DFT results

- gaseous Ir(OH)2, name: dihydroxoiridium: B2GP-PLYP-D3(BJ)//ωB97X-D3(BJ) (remark: not checked against measurements) VDE of the anion 2.17 eV
- MoSi2 (No. 139), isolated 2.96 nm thick (101) slab, 30 atomic layers thick, terminated on each side by Si 0.99 Å above the next Mo plane before relaxation, current in the [010] direction at 300 K: PBEsol on rescaled r²SCAN geometries (remark: not checked against measurements) ballistic conductance per unit width for a Fermi level shift of -0.2 eV 11.8 G₀/nm, ballistic conductance per unit width for a Fermi level shift of -0.1 eV 10.4 G₀/nm, ballistic conductance per unit width for a Fermi level shift of +0.1 eV 9.07 G₀/nm, ballistic conductance per unit width for a Fermi level shift of +0.2 eV 7.20 G₀/nm
- monoclinic HfO2 (No. 14), Au(i) center, spin state with total moment 0 μB for defect charge +1 and 1 μB for defect charge 0: DD-r²SCAN (remark: one charge is never the lowest (negative U); such values missed their lab check) relaxation energy in charge state +1, from the equilibrium geometry of charge state 0 1.21 eV, Huang–Rhys S of the final charge state +1 after a vertical transition at the geometry of charge state 0 32, effective phonon frequency ħΩ for charge state +1 in the +1/0 configuration coordinate diagram 32 meV, relaxation energy in charge state 0, from the equilibrium geometry of charge state +1 1.25 eV, Huang–Rhys S of the final charge state 0 after a vertical transition at the geometry of charge state +1 35, effective phonon frequency ħΩ for charge state 0 in the +1/0 configuration coordinate diagram 31 meV
- the gas-phase dissociative ionization e⁻ + WF4 → WF3 + F⁺ + 2 e⁻: B2GP-PLYP-D3(BJ)//ωB97X-D3(BJ) (remark: not checked against measurements; a ground state's spin is unsure) thermodynamic threshold energy at 0 K 22.84 eV